amorphous Si$_{3}$N$_{4}$ with surface densities of 4.3 NH$_{2}$ and 4.3 NH per nm², H2O adsorbed on a full inhibitor layer of 2,2,6,6-tetramethyl-3,5-heptanedione (enol) (bound by Hthd + NH2* → C11H19O2* + NH3; 1.7 per nm²), supercell area 1.16 nm², p$_{gas}$ = 10 Pa; transition-state theory on rev-vdW-DF2//r2SCAN+rVV10 (remark: r2SCAN+rVV10 missed its lab check on layers' densities and losses; one patch of a glass that a learned potential made; the slab has a lower form); common logarithm of the fraction of sites occupied by the intact molecule at equilibrium at 250 °C, disregarding reactions -9.3
clean (111) facet of Cu, H2O adsorbed on a full inhibitor layer of diethyl sulfide (bound by Et2S → C4H9S* + ½ H2; 2.7 per nm²), supercell area 1.48 nm², p$_{gas}$ = 10 Pa; transition-state theory on rev-vdW-DF2//r2SCAN+rVV10 (remark: r2SCAN+rVV10 missed its lab check on layers' densities and losses); common logarithm of the fraction of sites occupied by the intact molecule at equilibrium at 250 °C, disregarding reactions -7.9
Mo(110), with half a layer of O in threefold hollows (2×1), MoO2Cl2 adsorbed on a full inhibitor layer of (dimethylamino)trimethylsilane (bound by SiMe3(NMe2) → SiC3H9* + C2H6N*; 1.1 per nm²), less one molecule per cell,, 1.82 nm² cell, gas at 10 Pa; transition-state theory on r2SCAN+rVV10 (remark: not checked against measurements; with estimated vibrations); common logarithm of the fraction of sites occupied by the intact molecule at equilibrium at 400 °C, disregarding reactions 0.0
clean (110) facet of W, (tert-butylimido)tris(dimethylamido)tantalum adsorbed on a full inhibitor layer of butanethiol (bound by BuSH → C4H9S* + ½ H2; 6.1 per nm²), less one molecule per cell,, supercell area 1.48 nm², p$_{gas}$ = 10 Pa; transition-state theory on r2SCAN+rVV10 (remark: not checked against measurements; the reference layer relaxed to a lower form; with estimated vibrations); common logarithm of the fraction of sites occupied by the intact molecule at equilibrium at 250 °C, disregarding reactions -9.6
amorphous WO3 with 4.1 OH per nm² (a model of tungsten's native oxide), tricarbonyl(cycloheptatriene)molybdenum adsorbed, 1.46 nm² cell, gas at 10 Pa; transition-state theory on rev-vdW-DF2//r2SCAN+rVV10 (remark: not checked against measurements; one patch of a glass that a learned potential made); common logarithm of the fraction of sites occupied by the intact molecule at equilibrium at 250 °C, disregarding reactions -7.4
pristine (100) surface of TiN, bis(ethylcyclopentadienyl)ruthenium adsorbed on a full inhibitor layer of benzaldehyde (bound by benzaldehyde → benzaldehyde*; 2.2 per nm²), less one molecule per cell,, supercell area 1.78 nm², p$_{gas}$ = 10 Pa; transition-state theory on rev-vdW-DF2//r2SCAN+rVV10 (remark: not checked against measurements; with estimated vibrations); common logarithm of the fraction of sites occupied by the intact molecule at equilibrium at 250 °C, disregarding reactions -2.1
chlorinated m-HfO$_{2}$($\bar{1}$11) (2.3 terminal Cl/nm², 6.9 bridging Cl/nm²), (cyclopentadienyl)tris(dimethylamido)hafnium adsorbed, supercell area 1.31 nm², p$_{gas}$ = 10 Pa; transition-state theory on r2SCAN+rVV10 (remark: not checked against measurements; includes the strain of a crowded layer); common logarithm of the fraction of sites occupied by the intact molecule at equilibrium at 250 °C, disregarding reactions -8.8
(OH + H)/Si(100)-(2×1) (1 OH and 1 H per dimer, all OH on the same side of the row), MoOCl4 adsorbed, supercell area 1.18 nm², p$_{gas}$ = 10 Pa; transition-state theory on HSE06-D3(BJ)//r2SCAN+rVV10 (remark: not checked against measurements; an electron probably moves on adsorption; its electronic state is in doubt); common logarithm of the fraction of sites occupied by the intact molecule at equilibrium at 250 °C, disregarding reactions -0.6
amorphous SiO$_{2}$ with 4.1 OH/nm², Mo(CO)6 adsorbed on a full inhibitor layer of octylphosphonic acid (bound by OctPO3H2 + OH* → PC8H18O3* + H2O; 4.1 per nm²), less one molecule per cell,, supercell area 1.45 nm², p$_{gas}$ = 10 Pa; transition-state theory on r2SCAN+rVV10 (remark: not checked against measurements; one patch of a glass that a learned potential made; the reference layer relaxed to a lower form; the slab has a lower form; with estimated vibrations); common logarithm of the fraction of sites occupied by the intact molecule at equilibrium at 250 °C, disregarding reactions -8.7
bare Ru(0001), bis(N,N'-diisopropylacetamidinato)cobalt adsorbed, 1.57 nm² cell, gas at 10 Pa; transition-state theory on optB88-vdW//r2SCAN+rVV10 (remark: not checked against measurements; the adsorbed molecule has a nearly broken bond); common logarithm of the fraction of sites occupied by the intact molecule at equilibrium at 250 °C, disregarding reactions 0.0
clean C54-TiSi$_{2}$(001) surface, H2 adsorbed on a full inhibitor layer of acetylacetone (enol) (bound by Hacac → C5H7O2* + H*; 2.6 per nm²), supercell area 1.57 nm², p$_{gas}$ = 10 Pa; transition-state theory on rev-vdW-DF2//r2SCAN+rVV10 (remark: r2SCAN+rVV10 missed its lab check on layers' densities and losses; the slab has a lower form); common logarithm of the fraction of sites occupied by the intact molecule at equilibrium at 250 °C, disregarding reactions -6.9
amorphous Al$_{2}$O$_{3}$ with 7.2 OH/nm², MoCl5 adsorbed on a full inhibitor layer of (dimethylamino)dimethyl(3,3,3-trifluoropropyl)silane (bound by SiMe2(C2H4CF3)(NMe2) + H* → SiC5H10F3* + C2H7N; 1.8 per nm²), supercell area 1.11 nm², p$_{gas}$ = 10 Pa; transition-state theory on rev-vdW-DF2//r2SCAN+rVV10 (remark: not checked against measurements; one patch of a glass that a learned potential made; the slab has a lower form; with estimated vibrations); common logarithm of the fraction of sites occupied by the intact molecule at equilibrium at 400 °C, disregarding reactions -11.6
hydroxylated rutile SnO$_{2}$(110) with terminal and bridging OH at 4.7 and 4.7 per nm² respectively, tricarbonyl(trimethylenemethane)ruthenium adsorbed on a full inhibitor layer of (dimethylamino)trimethylsilane (bound by SiMe3(NMe2) + H* → SiC3H9* + C2H7N; 2.3 per nm²), supercell area 1.29 nm², p$_{gas}$ = 10 Pa; transition-state theory on rev-vdW-DF2//r2SCAN+rVV10 (remark: not checked against measurements; sensitive to the slab's thickness; with estimated vibrations); common logarithm of the fraction of sites occupied by the intact molecule at equilibrium at 250 °C, disregarding reactions -11.2
Si0.5Ge0.5(100), with OH on each dimer's Si and H on its Ge, on alternate sides of the row, HfCl4 adsorbed on a full inhibitor layer of (dimethylamino)trimethylsilane (bound by SiMe3(NMe2) + H* → SiC3H9* + C2H7N; 3.3 per nm²), less one molecule per cell,, 1.22 nm² cell, gas at 10 Pa; transition-state theory on r2SCAN+rVV10 (remark: not checked against measurements; one random arrangement of the alloy; with estimated vibrations); common logarithm of the fraction of sites occupied by the intact molecule at equilibrium at 250 °C, disregarding reactions -3.2
clean (0001) facet of Co, H2O adsorbed on a full inhibitor layer of butylphosphonic acid (bound by BuPO3H2 → PC4H10O3* + ½ H2; 5.4 per nm²), supercell area 1.47 nm², p$_{gas}$ = 10 Pa; transition-state theory on rev-vdW-DF2//r2SCAN+rVV10 (remark: r2SCAN+rVV10 missed its lab check on layers' densities and losses); common logarithm of the fraction of sites occupied by the intact molecule at equilibrium at 250 °C, disregarding reactions -13.3